crystal; case; method; remark; momentum-transport cross section for collisions at 100 eV [Å²]; momentum-transport cross section for collisions at 300 eV [Å²]; momentum-transport cross section for collisions at 1000 eV [Å²]; momentum-transport cross section for collisions at 3000 eV [Å²]
isolated neutral S–Tc atom pair; lowest electronic state found, classical scattering, repulsive part of the potential, vs. center-of-mass energy; scalar-relativistic Hartree-Fock; not checked against measurements; 3.85; 2.36; 1.20; 0.575